First-principles data

Calculations on the aqueous cleavage of the Si-C bond of Si(OH)2F-CH3 (a cluster model of a low-k organosilicate) by water (3 further explicit waters, in pure water, direct path with no adduct) with ωB97M-V/C-PCM//B3LYP-D4 (remark: this method missed its lab check; the change with temperature is unreliable) yield a log10 of the reaction rate per bond in 1/s from the Eyring equation for pure water at 80 °C of -16.9 and a log10 of the reaction rate per bond in 1/s from the Eyring equation for pure water at 160 °C of -13.1.

Calculations on B at an interstitial site ($\mathrm{B_{i}}$) in Co [P6$_{3}$/mmc, hexagonal] (ferromagnetic, most stable site, B next to 6 Co, B taken from α-rhombohedral B) with r2SCAN on rescaled RPBE geometries (remark: the same calculation in RPBE missed its lab check on heats of solution; this functional tends to overestimate metals' moments) yield a dissolution energy neglecting zero-point vibrations of 0.91 eV.

With ωB97X-D3(BJ), we obtain for gaseous AlCl2(OCH2CF3)⁺ (doublet, cation of: dichloro(2,2,2-trifluoroethoxo)aluminium) a zero-point vibrational energy (ZPVE) of 1.335 eV.

With r2SCAN ΔSCF, we obtain for a vacancy of Ti in anatase TiO2 [I41/amd] (charge -4, atom: Ti with 6 O at 1.80 to 2.17 Å, 2.9 Å from the defect) (remark: such values missed their lab check, which had only other elements) a change in titanium 2p binding energy from its perfect-crystal value of -0.77 eV, an initial-state Ti 2p binding-energy shift with respect to the pristine crystal of -0.90 eV and a final-state contribution to the Ti 2p core-level shift relative to the perfect crystal of 0.13 eV.